Computed values

r²SCAN+rVV10 with HSE06 band edges predicts that a manganese-on-indium substitution (Mn$_\text{In}$) in monoclinic InAgTeS [Cc, no. 9] (remark: further charges may be stable) has a no. of unpaired electrons for defect charge 0 of 4 and a no. of unpaired electrons for defect charge -1 of 5.
r²SCAN+rVV10 with HSE06 band edges gives a fluorine-on-selenium substitution (F$_\text{Se}$) in monoclinic BiYSe$_3$ [P2$_1$/m, no. 11] (reduced coordinates (0.98, 0.25, 0.66), position 2e) (remark: further charges may be stable) a no. of unpaired electrons for defect charge +1 of 0.00 and a no. of unpaired electrons for defect charge 0 of 1.